{"formula": "Ga2Si2O7(010) surface", "sg": "P21/c", "case": "14.1 Å film", "xc": "HSE06", "calculated band gap [eV]": 4.66}
{"formula": "Sc4CP2", "sg": "Pbam", "case": "(010) surface, 5.2 Å film", "xc": "PBEsol", "surface energy [J/m^2]": 1.83}
{"formula": "Zr3Sr2O8", "sg": "C2/m", "case": "S atom occupying an O lattice site (SO) (site 1 of 3), 1 in 16", "xc": "HSE06", "remark": "doubtful", "energy of substitution [eV]": 2.75}
{"formula": "α-yttrium fluorosulfide(100) surface", "sg": "P4/nmm", "case": "9.3 Å film", "xc": "PBEsol", "surface energy [J/m^2]": 0.86}
{"formula": "Al2ScSi2", "sg": "P-3m1", "xc": "rev-vdW-DF2", "remark": "doubtful: it includes the strain energy of another functional's geometry", "formation energy per atom [eV/atom]": -0.33}
{"formula": "LaVO3", "sg": "Pnma", "case": "As substituting for O (5-fold site), 1 in 24", "xc": "HISS", "remark": "not the ground state", "net magnetic moment of the simulation cell (spin only) [μ_B]": 15, "largest atomic spin magnetic moment [μ_B]": 1.619}
{"formula": "Co3Mo(100) surface", "sg": "Pmmn", "case": "8.0 Å film", "xc": "optPBE-vdW", "magnetic moment per atom [μB/atom]": 0.46}
{"formula": "CaSn2Se3", "sg": "C2/m", "case": "(010) surface, 19.0 Å film", "xc": "PBEsol", "E_vac − E_CBM [eV]": 4.57}
{"formula": "In3MgSr4", "sg": "R-3m", "xc": "mBEEF", "remark": "doubtful: it includes the strain energy of another functional's geometry", "formation energy per atom [eV/atom]": -0.40}
{"formula": "Mo2Ti2C3", "sg": "R-3m", "case": "B atom occupying a C lattice site (BC) (next to 6 Ti), 1 in 12", "xc": "PBEsol", "density of states within about 0.4 eV of the Fermi energy [states/eV per atom]": 0.335}
{"formula": "Pt5ScGe", "sg": "P4/mmm", "xc": "HSE06", "calculated band gap [eV]": 0.00}
{"formula": "ZnTi2N MAX phase(10-10) surface", "case": "5.2 Å film", "xc": "HSE06", "calculated band gap [eV]": 0.00}
{"formula": "Pd3CaSr2Sb4", "sg": "P-4m2", "case": "neutral vacant Sr site (VSr), 30-atom cell, from the pure elements", "xc": "LDA", "remark": "doubtful: it includes the strain energy of another functional's geometry", "E_f [eV]": 3.83}
{"formula": "RhPt2Bi4", "case": "(001) film, about 12 Å thick (on the ordered crystal's own axes), with Sb for the outermost Bi", "xc": "HSE06", "calculated band gap [eV]": 0.00}
{"formula": "HgKS(001) surface", "sg": "C2/m", "case": "14.2 Å film", "xc": "r2SCAN", "VBM depth below vacuum [eV]": 3.19}
{"formula": "ordered Ba0.5Sr0.5PdGa", "sg": "P-3m1", "case": "neutral interstitial Ba (Ba_i), 24-atom cell, from the pure elements", "xc": "r2SCAN-L", "remark": "doubtful: it includes the strain energy of another functional's geometry", "E_f [eV]": 2.17}
{"formula": "PbSeO4", "sg": "P21/c", "case": "(001) surface, 7.0 Å film", "xc": "HSE06", "mean distance to the closest neighbouring atom [Å]": 1.778, "slab thickness between the outermost nuclei [Å]": 6.672, "min. internuclear distance [Å]": 1.615}
{"formula": "CuGeNO", "sg": "Pmc21", "xc": "SOGGA", "electron band mass [m₀]": 0.52}
{"formula": "Pb3SnZnNi2", "sg": "Cm", "xc": "PBEsol", "volume [Å³/atom]": 20.9}
{"formula": "Cr23C6-type Co23B6", "case": "As atom occupying a Co lattice site (AsCo) (next to 3 B), 1 in 23", "xc": "PBEsol", "density of states within about 0.4 eV of the Fermi energy [states/eV per atom]": 1.087, "degree of spin polarisation around E_F [%]": -49.06, "net magnetic moment of the simulation cell (spin only) [μ_B]": 25.13, "largest atomic spin magnetic moment [μ_B]": 2.005}
{"formula": "CuAgRb2Br4Cl2", "sg": "I4/mmm", "case": "Te atom occupying a Cl lattice site (TeCl), 1 in 8", "xc": "PBEsol", "remark": "doubtful", "net magnetic moment of the simulation cell (spin only) [μ_B]": 0.487, "largest atomic spin magnetic moment [μ_B]": 0.108}
{"formula": "potassium tribromide (KBr3)", "sg": "R-3m", "case": "neutral vacant K site (VK), 32-atom cell, Br-rich", "xc": "PBEsol", "E_f [eV]": 0.16}
{"formula": "Pd3S", "sg": "Cmcm", "case": "(100) surface, 3.7 Å film", "xc": "r2SCAN", "surface energy [J/m^2]": 1.47}
{"formula": "InBiSe2", "sg": "R3m", "case": "(11-20) surface, 8.4 Å film", "xc": "HLE17", "VBM depth below vacuum [eV]": 5.71}